Within r2SCAN, a C dangling bond with three Si neighbors and an added H atom near the polar 4H-SiC/SiO$_2$ interface in model 3 (0.9 Å into the 4H-SiC from interface 2, the C face, (000-1), of 4H-SiC against SiO2) (remark: one site in one model; a lower structure may be missing; the same calculation in HSE06 missed its lab check) is found to have a binding energy (positive if bound) relative to interstitial H 5.0 Å into the 4H-SiC (Fermi level at the VBM of 4H-SiC) of 2.98 eV, a binding energy (positive if bound) relative to interstitial H 5.0 Å into the 4H-SiC (Fermi level at mid-gap of 4H-SiC) of 4.28 eV and a binding energy (positive if bound) relative to interstitial H 5.0 Å into the 4H-SiC (Fermi level at the CBM of 4H-SiC) of 2.06 eV.